| formula | case | method | remark | energy change on moving the solute from its most stable bulk Ru site to the most stable segregation site (negative if bound) [eV] |
|---|---|---|---|---|
| Mo at the (11-23)[1-100] symmetric tilt grain boundary in hcp Ru | 1.21 solute atoms per nm² | DFT (PBEsol) | the same calculation in r2SCAN missed its lab check | -0.38 |